Computed values

Calculations on the initial uptake of WCl5 after the inhibitor aniline (100 Pa; a full layer wherever it stays) on bare W(110) vs. amorphous Si₃N₄ (4.3 nm⁻² NH₂, 4.3 nm⁻² NH) (P_prec = 10 Pa) with transition-state theory on r2SCAN+rVV10 (no better than guessing on published processes) (remark: this method missed its lab check on sticking probabilities; first steps on ideal surfaces, not a film's selectivity; one patch of a glass that a learned potential made; the slab has a lower form; this approach missed its lab check on selectivity; uptake on W(110) may be too high) yield a log10 of the ratio of the uptake rate on W(110) to that on Si₃N₄ at 250 °C of 0.0, a log10 of the ratio of the uptake rate on W(110) to that on Si₃N₄ at 400 °C of 0.0 and a log10 of the ratio of the uptake rate on W(110) to that on Si₃N₄ at 550 °C of 0.0.